{"compound": "layered perovskite Sr2MoO4", "space_group": "I4/mmm", "system": "+2% uniaxial strain along [001]", "method": "CHGNet 0.3.0 (machine-learned potential)", "volume [Å³/atom]": 15.1}